transition-state theory on r2SCAN+rVV10 (no better than guessing on published processes) gives the initial uptake of trimethylaluminium after the inhibitor aniline (100 Pa; a layer with a one-molecule gap in each cell wherever it stays) on bare W(110) vs. a-SiO2 (4.1 OH/nm²) (gas-phase precursor at a pressure of 10 Pa) (remark: this method missed its lab check on sticking probabilities; first steps on ideal surfaces, not a film's selectivity; one patch of a glass that a learned potential made; the slab has a lower form; this approach missed its lab check on selectivity; uptake on W(110) may be too high) a log10(R_W(110)/R_SiO2) for uptake at 150 °C of 0.0, a log10(R_W(110)/R_SiO2) for uptake at 250 °C of 0.0 and a log10(R_W(110)/R_SiO2) for uptake at 350 °C of 0.0.